When adsorbed H atom on H-precovered Mo(321), precoverage 10.8 × 10¹⁴ cm⁻² (lateral cell area: 1.67 nm²) is calculated with rev-vdW-DF2, the shortest bond from adsorbate H to surface Mo is 1.88 Å.